Simulation summary

Cd2SnSiAs4 [I-42m] was studied in DFT-LDA, where its E_form equals 0.0 eV atom⁻¹.
Within hybrid DFT (HSE06), HfV2N [P4/nmm, No. 129] is found to have an E_form of -0.9 eV atom⁻¹.
Within PET-MAD-S 1.6 (machine-learned potential), SrAu2Si2 [I4/mmm, No. 139] is found to have an E_form of -0.5 eV atom⁻¹.
Sc2AuGa3 [P3m1, No. 156] was studied in hybrid DFT (HSE06), where its E_form equals -0.7 eV atom⁻¹.
Pb2CdSnTe4 [R-3m] was studied in DFT (PBEsol), where its E_form equals -0.3 eV atom⁻¹.
CaAuAs [P-6m2, No. 187] was studied in DFT (r2SCAN) (remark: doubtful: it includes the strain energy of another functional's geometry), where its E_form equals -0.9 eV atom⁻¹.
Hf3AgGa2 [P4/mmm, No. 123] was studied in optPBE-vdW, where its E_form equals -0.2 eV atom⁻¹.
Within DFT-LDA, Mg4SSe2Te [Pmm2, No. 25] is found to have an E_form of -1.2 eV atom⁻¹.
Within DFT (PBEsol), Nb2W3C2N3 [P-6m2] is found to have an E_form of -0.6 eV atom⁻¹.
β-RbCuC2 was studied in hybrid DFT (HSE06), where its E_form equals 0.2 eV atom⁻¹.
Within rev-vdW-DF2, HfAu2Al [P63/mmc, No. 194] (remark: doubtful: it includes the strain energy of another functional's geometry) is found to have an E_form of -0.5 eV atom⁻¹.
Within PBEsol+D3(BJ), Cd2Zn2TeS3 [Cm, No. 8] (remark: doubtful: it includes the strain energy of another functional's geometry) is found to have an E_form of -0.6 eV atom⁻¹.
ScIn2YN4 [C2/m, No. 12] was studied in DFT (PBEsol), where its E_form equals -0.9 eV atom⁻¹.
Ag2CuSbSe4 [I-4] was studied in r2SCAN+D3(BJ), where its E_form equals -0.2 eV atom⁻¹.
TiZr2 [I4/mmm, No. 139] was studied in DFT (r2SCAN), where its E_form equals 0.1 eV atom⁻¹.
Within hybrid DFT (HSE06), Ru2CO [I41/amd, No. 141] is found to have an E_form of 0.3 eV atom⁻¹.